Calculated properties

ZnGeSe3 (R-3); HSE06; volume 24.4 Å3/atom